We ran DFT-HSE06 on Ni at the Zn position (next to 4 Al and 8 Zn) in Zn3Al (#123) (1 in every 24 substituted) (remark: doubtful) and found that its substitution energy is -0.90 eV.